{"formula": "Na-alloyed KTaO3 perovskite with 6 Na on the K sublattice per 8 formula units", "case": "single stress-free SQS cell, P42mc", "xc": "r2SCAN+rVV10", "remark": "not checked against measurements", "mean bond length of Na [Å]": 2.599, "shortest bond of Na [Å]": 2.413, "effective coordination number of Na": 8.7, "largest displacement of Na from its ideal site [Å]": 0.08, "mean bond length of K [Å]": 2.753, "shortest bond of K [Å]": 2.601}